Simulation summary

| crystal | case | theory | remark | solute energy at the most stable free-surface site on either side of the fracture, relative to substitutional solution in bulk Mo (negative = segregates) [eV] |
|---|---|---|---|---|
| Mo(Hf) Σ3 (112)/[1-10] symmetric tilt grain boundary, bcc Mo host with Hf at the boundary | one impurity atom per 0.73 nm² | r2SCAN meta-GGA | not checked against measurements | -0.55 |